{"compound": "bare β-Si3N4(0001)", "system": "reaction WF5* → WF4* + F* (further dissociation; following WF6 → WF5* + F*; the grafted W is bonded to three N of the surface), 1.50 nm² cell", "method": "r2SCAN+rVV10", "remark": "the starting surface has a lower form", "R(F-Si) in the transition-state geometry, new bond [Å]": 4.14, "transition-state interatomic distance of the W–F bond broken in the reaction [Å]": 2.11, "lower bound on the TS imaginary frequency [cm-1]": 168}